Calculated properties

According to r2SCAN-D4//ωB97X-D3(BJ), the Ta⁺ + Cl + 2e⁻ channel of gas-phase TaCl electron ionization (remark: not checked against measurements; includes a large, rough spin-orbit shift; a ground state's spin is unsure; an atom's spin-orbit lowering may be too small) has a thermodynamic threshold energy at 0 K of 11.69 eV.